Calculated properties

compound  symmetry  system  theory  remark  result
free-standing Hf0.5Zr0.5O2 slab (parent phase: tetragonal P42/nmc, orientation: (112), cation layers: 8)  -  uncapped, strained -1.5% along both in-plane axes, Hf and Zr each occupying every other cation plane, face indexed on a 3.6 × 3.6 × 5.2 Å lattice  LDA on r2SCAN+rVV10 geometries  not checked against measurements  surface energy γ (mean of both faces, relative to the equally strained crystal) 1.86 J/m2; energy relative to the unstrained bulk monoclinic (P21/c) phase 599.4 meV per cation; energy of the equally strained parent crystal relative to the unstrained bulk monoclinic (P21/c) phase 82.4 meV per cation; absolute vacuum-level difference between the two surfaces 0.05 eV
aqueous cleavage of the Si-O bond of Si(OSi(OH)3)2(OH)-OSi(OH)3 (a cluster model of SiO2) by HF2⁻  -  3 additional explicit water molecules, 1 M etchant, associative mechanism  ωB97M-V/SMD//B3LYP-D4  this method missed its lab check  complexation free energy at 25 °C (reactant complex minus separated reactants) -9.0 kJ/mol; first transition-state free energy with respect to infinitely separated reactants (silicon–fluorine bond formation and hydrogen transfer, 25 °C) 43.0 kJ/mol; free energy of the adduct intermediate relative to the isolated reactants at 25 °C 22.5 kJ/mol; free energy of the second transition state (Si–O bond breaking and hydrogen transfer) with respect to the isolated reactants at 25 °C 35.9 kJ/mol; relative Gibbs energy of the post-reaction complex (25 °C, separated reactants as zero) 3.3 kJ/mol
a-SiO2 slab with 4.1 surface OH per nm²  -  reaction O-H* + SiMe3Cl → O-SiMe3* + HCl (SiMe3Cl = chlorotrimethylsilane), slab cell with a surface area of 1.45 nm²  HSE06-D3(BJ)//r2SCAN+rVV10  r2SCAN+rVV10 missed its lab check on barriers; one patch of a glass that a learned potential made; the slab has a lower form  activation barrier from the adsorbed state 1.56 eV; TS energy relative to separated reactants 0.58 eV
TiB2  P6/mmm, #191  V_B–H complex, nearest neighbors of H: 1 B  PBEsol on rescaled r2SCAN geometries  not checked against measurements  Eb of interstitial H to the vacancy (no ZPE, Eb > 0 for attraction) 1.67 eV; trapping energy of interstitial hydrogen at the vacancy (positive if trapping is favourable, including r2SCAN zero-point energy) 1.73 eV
t-ZrO2 (space group P42/nmc) co-doped with 6.25% Y and 3.12% Ge on cation sites plus 1.56% compensating V_O per O site  -  fully relaxed, single Zr29Y2GeO63 SQS  r2SCAN+rVV10  -  effective CN of Y 7.9; d_mean(Y), bond length 2.320 angstrom; effective CN of Zr 6.7; d_mean(Zr), bond length 2.154 angstrom; effective CN of Ge 4.0; d_mean(Ge), bond length 1.787 angstrom
gas-phase dissociative electron attachment e⁻ + BCl2(acac) → BCl(acac) + Cl⁻  -  acac: acetylacetonato  ωB97M-V//ωB97X-D3(BJ)  not checked against measurements  thermodynamic threshold (T = 0 K) -0.21 eV
Cu adatom on fcc Cu(111)  -  ideal bulk-truncated surface  r²SCAN  this method missed its lab check  activation energy for migration 0.05 eV; activation energy of diffusion, formation plus migration 0.94 eV
amorphous In-Ga-Zn oxide (In:Ga:Zn = 1:3:6)  -  Zn atom (neighbours O at 1.92, 1.95 and 2.02 Å; H at 1.65 Å; nearest metal Zn at 2.99 Å; 1.65 Å from the defect) at an O vacancy holding one H (charge -1; as H on metal; the missing O was bonded to 1 In, 2 Ga and 1 Zn; nearest metals Ga at 1.7 Å, Ga at 1.7 Å, Zn at 1.9 Å, In at 2.6 Å and Ga at 3.2 Å)  r2SCAN ΔSCF  not checked against measurements; a learned potential made the glass; metals trap two of the electrons, and in HSE06 such forms are almost never as stable as charge +1; without the cell's charged background, about 0.2 eV higher per unit of positive charge  Zn 2p BE shift vs. mean Zn BE of the defect-free film -0.01 eV
interstitial O at the metastable form of the coincidence interface of Al-terminated θ-CuAl2(001) with Ta-terminated WC-type TaN(0001)  -  one solute atom per 1.08 nm², with TaN strained 0.1% and -3.7% to fit a 3:15 surface-cell match at 15° rotation  RPBE  the same calculation in r2SCAN missed its lab check; an idealized interface, with no sites tried inside the TaN; the clean interface may be only metastable; the conductor would break within itself first; the fracture surfaces are metastable  Rice-Wang change in work of separation per solute atom, solute on the TaN fracture surface (negative if embrittling) -1.14 eV
complex of one oxygen vacancy and 2 fluorine atoms near the a-SiO2/a-InGaZnO4 interface  -  at a depth of 1.3 Å in amorphous InGaZnO4 from interface 1  HSE  one site in one model  integrated spin density in charge state 0 0.00 μB
gaseous Sb2  -  name: diantimony  ωB97M-V without VV10//ωB97X-D3(BJ)  not checked against measurements  mean static electronic polarizability volume α′ 13.8 Å^3
BMe3 adsorbed on Si(100)-(2×1), with one Cl on each dimer atom  -  coverage 0.85 per nm², intact  r2SCAN+rVV10  -  shortest nonbonded B···Cl distance between adsorbate B and surface Cl 3.37 angstrom
amorphous HfO2 on amorphous Al2O3  -  O atom (bonded to 1 Al at 1.82 Å and 2 Hf at 2.07 to 2.17 Å; 1.6 Å from the defect's centre; 1.3 Å into the amorphous HfO2 from the interface) at an O vacancy (charge +1; spin moment 1 μB; 1.7 Å into the amorphous HfO2 from the interface) in a stack  PBEsol ΔSCF on HSE06 geometries  atoms' shifts narrowly missed their lab check; one small model of the interface; the mean of any spin-split line; includes a wider rearrangement of the stack; the carrier is trapped on other atoms nearby  change in the same atom's O 1s binding energy on introducing the defect -0.20 eV
Hf2Si2O5N2 in the amorphous state  -  reaction Hf-N + NH3 → Hf-NH2 + H-N of one molecule with one Hf-N bond, transition-state geometry for breaking one typical 2.38 Å bond joining the target Hf (neighbors: 4 O, 2 N) to the leaving N (neighbors: 2 Si, 2 Hf, angles to this bond 94°, 96° and 141°)  r2SCAN+rVV10  a learned potential made the glass; other bonds change too; the highest of 2 saddles  imaginary frequency (rest of the glass fixed) 624 1/cm; d(Hf–N) between the attacked and leaving atoms 3.42 angstrom; Hf–N_mol distance at the attacked Hf 2.27 angstrom; distance between the attacking molecule's nitrogen and the transferring hydrogen 2.12 angstrom; r(leaving N···transferred H) 1.02 angstrom
amorphous In-Ga-Zn oxide (In:Ga:Zn = 1:2:1)  -  Ga atom (neighbours O at 1.87, 1.94, 2.00, 2.00 and 2.03 Å; nearest metal Ga at 2.95 Å; 1.85 Å from the defect) at an O vacancy (charge +1; the missing O was bonded to 3 Ga; nearest metals Ga at 1.8 Å, Ga at 1.9 Å, Ga at 2.1 Å, Zn at 2.7 Å and Ga at 3.6 Å)  LAK on r2SCAN geometries  a learned potential made the glass; this form is never the stable one in HSE06  s-like net spin within the atom's PAW radius 0.001 electrons; on-site p spin magnetisation within the PAW radius 0.007 electrons; d spin density integrated over the atom's PAW sphere 0.009 electrons
gaseous CuCl2  -  name: copper dichloride  binary-encounter-Bethe (BEB) theory on Hartree-Fock orbitals with an ωB97M-V threshold  not checked against measurements; Hartree-Fock's electronic state may differ from DFT's  total ionisation cross section σ_ion for 100 eV electrons 8.84 Å²; total ionisation cross section σ_ion for 200 eV electrons 7.15 Å²; total ionisation cross section σ_ion for 500 eV electrons 4.39 Å²; total ionisation cross section σ_ion for 1000 eV electrons 2.74 Å²
reaction Si(SiCl3)Cl(g) + e⁻ → Si(SiCl3)⁺(g, rearranged) + Cl⁻(g) + e⁻  -  -  CCSD(T)//ωB97X-D3(BJ)  not checked against measurements  thermodynamic threshold (T = 0 K) 8.09 eV
gaseous AsH(NH2)  -  name: amidohydridoarsenic  r2SCAN-D4//ωB97X-D3(BJ)  not checked against measurements  vertical ionisation energy (VIE) 7.71 eV; adiabatic ionisation energy 7.51 eV; VEA 0.17 eV; adiabatic electron affinity (AEA) 0.69 eV; first VDE of the corresponding monoanion 0.99 eV
aqueous cleavage of the Ge-H bond of GeH(GeH3)2-H (a cluster model of germanium) by water (helped by HF)  -  reactants plus 3 explicit H2O, etchant conc. 1 M, direct non-adduct route  PBE0-D3(BJ)/SMD//B3LYP-D4  this method missed its lab check; ωB97M-V's barriers for Ge and SiGe are far above those from measured etch rates  ΔG‡(25 °C, largest rise from reactants or any earlier minimum) 151.9 kJ/mol; lg(k/s⁻¹) per bond from Eyring theory at 25 °C and c(etchant) = 1 mol/L -13.8
bare TiN(100) surface  -  reaction Ru(PhEt)(Et-chd) → Ru(PhEt)* + Et-chd* (Ru(PhEt)(Et-chd) = (1-ethyl-1,4-cyclohexadiene)(ethylbenzene)ruthenium) at a full inhibitor layer of bis(dimethylamino)dimethylsilane (bound by SiMe2(NMe2)2 → SiC4H12N* + C2H6N*; 1.1 per nm²), less one molecule per cell,, in-plane cell area 1.78 nm², pressure of the gas 10 Pa  transition-state theory on optB88-vdW//r2SCAN+rVV10  not checked against measurements; a by-product's leaving isn't counted; from a constrained structure, not a true saddle; its electronic state is in doubt; with estimated vibrations  log10 of the net rate per site in s⁻¹ at 150 °C, ignoring competing reactions 4.1; log10 of the net rate per site in s⁻¹ at 250 °C, ignoring competing reactions 4.0; log10 of the net rate per site in s⁻¹ at 350 °C, ignoring competing reactions 3.6
monoclinic HfO2  P21/c  F on O's site next to interstitial H, on the O site with 4 Hf neighbours at a mean 2.20 Å, net spin 1 μB at charge -1 and 0 μB at charge -2, in a metastable form at charge -1  HISS  it has rearranged away from the named sites; one charge is never the lowest (negative U); the host also self-traps holes; such values missed their lab check  vertical emission energy for radiative capture of a hole by the defect in charge state -2 4.92 eV
reaction Ti(C6H6)* → Ti(cyclo[CCHCHCHCHCH])* + H* on Al-terminated γ-TiAl(110)  -  -  harmonic transition-state theory on r2SCAN+rVV10//rev-vdW-DF2  the same calculation in rev-vdW-DF2 missed its lab check on barriers; the energy of spin polarization is rev-vdW-DF2's; the slab's lower magnetic state isn't used  log10(k1/s⁻¹), forward step, T = 200 °C -5.8; log10(k1/s⁻¹), forward step, T = 300 °C -2.6; log10(k1/s⁻¹), forward step, T = 400 °C -0.3
Si44N62H26 model of a-SiN:H with 20% hydrogen content  -  reaction Si-H + H2O → Si-OH + H2 of one molecule with one Si-H bond, one 1.48 Å bond taken as typical, bond lengths at the attacked Si: 1.48 Å to H and 1.73, 1.74, 1.81 Å to N, outgoing H attached to 1 Si  PBE0-D3(BJ) on r2SCAN+rVV10 geometries  not checked against measurements; the glass is a bond-switching model  energy of the unreacted molecule adjacent to the bond vs. the isolated molecule and guest-free glass -0.65 eV
Pd lattice-matched in-plane to an Pt(111) substrate  -  -  rev-vdW-DF2  the same calculation in r2SCAN+rVV10 missed its lab check on wetting  energy per atom to add ML 1, referenced to strain-free bulk metal (negative if wetting) -0.08 eV; ΔEf (ML 2) per atom vs. unstrained bulk metal -0.03 eV; ΔEf (ML 3) per atom vs. unstrained bulk metal 0.02 eV; first-monolayer wetting energy per unit area relative to the bulk metal (negative = wetting) -0.19 J/m2; energy released per atom on forming the first monolayer from free gas-phase atoms (positive if exothermic) 4.10 eV; first-monolayer subsurface energy relative to the surface overlayer, per atom (negative if burial is favoured) -0.05 eV
amorphous Si3N4, surface groups: 4.3 NH2/nm² + 4.3 NH/nm²  -  methoxo(methyl)bis(methylcyclopentadienyl)hafnium adsorbed, slab cell with a surface area of 1.16 nm²  rev-vdW-DF2//r2SCAN+rVV10  not checked against measurements; one patch of a glass that a learned potential made; the slab has a lower form  energy of molecular adsorption, with negative values meaning bound -0.92 eV
4H-SiC  P63mc  Hg on Si's site, on the hexagonal site of Si, net spin 1 μB at charge -1 and 0 μB at charge -2  r²SCAN  such values missed their lab check  spectral width of the emission at T = 0 K (e⁻ capture, initial q = -1) 0.33 eV; emission FWHM at 0 K for hole capture in charge state -2 0.28 eV
N dangling bond bonded to two Si and one Al, close to the interface of Si3N4 on polar Al0.25Ga0.75N faces  -  1.2 Å into the amorphous Si3N4 from interface 1, the metal face, (0001), of Al0.25Ga0.75N against Si3N4, total charge +1, reaction: N-H + H on an anion → bare N + H2  r2SCAN + harmonic transition-state theory  one path at one site in one model; an end point may not be fully relaxed; more than one step, with one saddle converged; a lower spin state wasn't relaxed; no saddle lies above both ends; only H's modes are counted, with one too many at the saddle; no tunnelling; not checked against measurements  factor by which the forward reaction is faster with hydrogen than with deuterium at 125 °C 4.6; factor by which the forward reaction is faster with hydrogen than with deuterium at 400 °C 2.0
the gas-phase reaction In(OEt)3 + H2S → In(OEt)2(SH) + EtOH  -  -  ωB97M-V//PBE0-D3(BJ)  not checked against measurements  298 K reaction enthalpy -61.1 kJ/mol; Gibbs free energy of reaction at 298 K and 1 bar -68 kJ/mol; Gibbs free energy of reaction at 500 K and 1 bar -74 kJ/mol; Gibbs free energy of reaction at 700 K and 1 bar -80 kJ/mol
AlH(CH2CHCH2)(ads) → Al(CH2CHCH2)(ads) + H(ads) on IrAl(110) with mixed Al/Ir termination  -  -  RPBE//rev-vdW-DF2  -  activation energy from the adsorbed reactant 0.16 eV
V_Hf on the Hf/Si-terminated (101) surface of CuAl2-type Hf2Si  -  non-reconstructed surface, lowest-γ termination  RPBE + transition-state theory with r2SCAN vibrations  the same calculation in r2SCAN missed its lab check on pure metals' adatoms; this ideal face wouldn't be stable in equilibrium; the path runs obliquely to this direction  log10 of the [-1-11]-direction defect diffusion coefficient in cm²/s at 300 °C -21.9; log10 of the mass-transfer surface diffusivity δs·Ds in cm^3/s along [-1-11] at 100 °C, stoichiometric composition -48.5; log10 of the mass-transfer surface diffusivity δs·Ds in cm^3/s along [-1-11] at 300 °C, stoichiometric composition -34.7; log10 of the mass-transfer surface diffusivity δs·Ds in cm^3/s along [-1-11] at 400 °C, stoichiometric composition -30.9
gaseous WOCl4(SMe2)⁻  -  doublet, anion of: tetrachloro(dimethyl sulfide)oxotungsten  ωB97X-D3(BJ)  -  minimum bond angle θ(Cl–W–O) 99 degrees; largest angle subtended at W by Cl and O 102 degrees; minimum bond angle θ(Cl–W–S) 79 degrees; largest angle subtended at W by Cl and S 80 degrees; angle between the W–O and W–S bonds 179 degrees
a-Al2O3 slab with 7.2 surface OH per nm²  -  bis(cyclopentadienyl)dihydridomolybdenum adsorbed on a full inhibitor layer of acetic acid (bound by AcOH + OH* → C2H3O2* + H2O; 5.4 per nm²), less one molecule per cell,, slab cell with a surface area of 1.11 nm²  HSE06-D3(BJ)//r2SCAN+rVV10  not checked against measurements; one patch of a glass that a learned potential made; the reference layer relaxed to a lower form; the slab has a lower form  energy of molecular adsorption, with negative values meaning bound -0.86 eV